Formula	Symmetry	System	Theory	Remark	Result
wurtzite AlN	P63mc	C on N's site next to Ga on Al's site, charge -1, atom: Ga with 1 C at 1.92 Å and 3 N at 1.98 to 1.99 Å, part of the defect	HSE06 ΔSCF on r2SCAN geometries	such values missed their lab check, which had only other elements	Ga 2p binding energy minus that of gallium substituting for aluminum in charge state 0 -1.14 eV
amorphous In-Ga-Zn oxide (In:Ga:Zn = 1:2:1)	-	Ga atom (neighbours O at 1.81, 1.83 and 1.86 Å; H at 1.61 Å; nearest metal Ga at 2.82 Å; 1.61 Å from the defect) at an O vacancy holding two H (charge 0; as two H on metals; the missing O was bonded to 2 Ga and 1 Zn; nearest metals Zn at 1.7 Å, Ga at 1.9 Å, Ga at 2.1 Å, Ga at 3.1 Å and Zn at 3.3 Å)	HSE06 ΔSCF on r2SCAN geometries	not checked against measurements; a learned potential made the glass	E_B(Ga 2p) − ⟨E_B(Ga 2p, defect-free film)⟩ -0.08 eV
indium gallium oxide (amorphous, 3 In per 1 Ga)	-	Ga atom (with a share of the trapped electrons; neighbours O at 1.90, 1.91 and 1.98 Å; nearest metal Ga at 2.70 Å; 3.89 Å from the defect) at interstitial H (charge -1; as a hydroxyl; nearest metals In at 2.6 Å, In at 2.6 Å, In at 2.7 Å, In at 2.7 Å and In at 3.1 Å)	LAK ΔSCF on r2SCAN geometries	not checked against measurements; a learned potential made the glass; metals trap two of the electrons, and in HSE06 such forms are almost never as stable as charge +1; includes a lasting rearrangement of the glass; without the cell's charged background, about 0.2 eV higher per unit of positive charge	E_B(Ga 2p) − ⟨E_B(Ga 2p, defect-free film)⟩ -0.40 eV
gallium zinc oxide (amorphous, 2 Ga per 1 Zn)	-	Ga atom (with a share of the trapped electrons; neighbours O at 1.88, 1.98 and 2.03 Å; nearest metal Ga at 2.43 Å; 1.42 Å from the defect) at an O vacancy (charge 0; the missing O was bonded to 2 Ga and 1 Zn; nearest metals Ga at 1.4 Å, Ga at 1.7 Å, Zn at 2.3 Å, Ga at 3.1 Å and Ga at 3.1 Å)	r2SCAN ΔSCF	not checked against measurements; a learned potential made the glass	E_B(Ga 2p) − ⟨E_B(Ga 2p, defect-free film)⟩ 0.00 eV
amorphous In-Ga oxide (In:Ga = 1:2)	-	Ga atom (with a share of the trapped electrons; neighbours O at 1.90, 1.93 and 1.94 Å; nearest metal Ga at 2.62 Å; 1.71 Å from the defect) at an O vacancy with one H 2.3 Å away (charge -1; as H on metal; the missing O was bonded to 1 In and 3 Ga; the metals nearest to the vacant site are Ga at 1.6 Å, Ga at 1.7 Å, Ga at 2.3 Å, In at 2.7 Å and Ga at 3.3 Å)	HSE06 ΔSCF on r2SCAN geometries	not checked against measurements; a learned potential made the glass; metals trap two of the electrons, and in HSE06 such forms are almost never as stable as charge +1; without the cell's charged background, about 0.2 eV higher per unit of positive charge	E_B(Ga 2p) − ⟨E_B(Ga 2p, defect-free film)⟩ -0.25 eV
reduced-density amorphous InGaZnO₄ (ρ = 5.53 g cm⁻³)	-	Ga atom (neighbours O at 1.83, 1.90 and 1.95 Å; H at 1.54 Å; nearest metal Ga at 2.71 Å; 1.54 Å from the defect) at interstitial H (charge -1; as H on metal; nearest metals Ga at 1.5 Å, Ga at 2.7 Å, Ga at 2.8 Å, Ga at 3.2 Å and Zn at 3.3 Å)	HSE06 ΔSCF on r2SCAN geometries	not checked against measurements; a learned potential made the glass; usually not the lowest form at this charge; includes a lasting rearrangement of the glass; without the cell's charged background, about 0.2 eV higher per unit of positive charge	E_B(Ga 2p) − ⟨E_B(Ga 2p, defect-free film)⟩ 0.08 eV
Ga-terminated GaAs(001) capped with Al₂O₃	-	Ga atom (bonded to 1 O at 1.86 Å, 1 Cl at 2.22 Å and 2 As at 2.41 to 2.42 Å; bonded to the added Cl; 0.8 Å into the GaAs from the interface) at a Ga dangling bond (backed by two As and one O) with added Cl (charge 0; 0.2 Å into the GaAs from the interface) in a stack	PBEsol ΔSCF on HSE06 geometries	atoms' shifts narrowly missed their lab check; one small model of the interface	Ga 2p XPS peak shift towards higher binding energy from the mean peak position inside defect-free GaAs 0.41 eV; initial-state contribution to the Ga 2p core-level shift relative to the mean line position inside defect-free GaAs -0.07 eV; contribution of final-state effects to the gallium 2p XPS peak shift from the mean position inside the GaAs without the defect 0.48 eV
amorphous oxide with a metal composition of In:Ga:Zn = 1:1:2	-	Ga atom (neighbours O at 1.82, 1.85, 1.85 and 1.87 Å; nearest metal Ga at 3.06 Å), quenched structure 7, no defects	LAK ΔSCF on r2SCAN geometries	not checked against measurements; a learned potential made the glass	E_B(Ga 2p) − ⟨E_B(Ga 2p, defect-free film)⟩ -0.01 eV
SiO₂ on (11̄00) GaN	-	Ga atom (bonded to 3 N at 1.86 to 1.88 Å; 0.0 Å from the defect's centre; 1.0 Å into the GaN from the interface) at a Ga dangling bond (backed by three N) (charge +1; 1.0 Å into the GaN from the interface) in a stack	r2SCAN ΔSCF on HSE06 geometries	atoms' shifts narrowly missed their lab check; one small model of the interface	Ga 2p XPS peak shift towards higher binding energy from the mean peak position inside defect-free GaN 1.61 eV
gallium zinc oxide (amorphous, 5 Ga per 1 Zn)	-	Ga atom (neighbours O at 1.80, 1.81 and 1.87 Å; H at 1.67 Å; nearest metal Ga at 2.76 Å; 1.67 Å from the defect) at an O vacancy holding one H (charge +1; as H on metal; the missing O was bonded to 3 Ga; nearest metals Ga at 1.7 Å, Ga at 1.8 Å, Ga at 2.6 Å, Ga at 3.3 Å and Ga at 3.4 Å)	HSE06 ΔSCF on r2SCAN geometries	not checked against measurements; a learned potential made the glass; includes a lasting rearrangement of the glass; without the cell's charged background, about 0.2 eV higher per unit of positive charge	E_B(Ga 2p) − ⟨E_B(Ga 2p, defect-free film)⟩ 0.71 eV
amorphous In-Ga-Zn oxide (In:Ga:Zn = 2:3:1)	-	Ga atom (neighbours O at 1.80, 1.87, 1.87 and 1.88 Å; nearest metal Ga at 3.15 Å; 2.41 Å from the defect) at interstitial H (charge +1; as a hydroxyl; nearest metals Zn at 2.3 Å, Zn at 2.4 Å, Ga at 2.4 Å, Ga at 2.5 Å and In at 3.0 Å)	LAK ΔSCF on r2SCAN geometries	not checked against measurements; a learned potential made the glass; without the cell's charged background, about 0.2 eV higher per unit of positive charge	E_B(Ga 2p) − ⟨E_B(Ga 2p, defect-free film)⟩ 0.41 eV
α-gallium(III) nitride	-	defect pair of cadmium incorporated on the gallium sublattice and a nitrogen vacancy defect, charge 0, atom: Ga with 3 N at 1.93 to 1.94 Å, 2.0 Å from the defect	r2SCAN ΔSCF	such values missed their lab check, which had only other elements	ΔE_B(Ga 2p) relative to the perfect crystal 0.31 eV; initial-state contribution to the Ga 2p core-level shift relative to the perfect crystal 0.67 eV; final-state contribution to the Ga 2p core-level shift relative to the perfect crystal -0.36 eV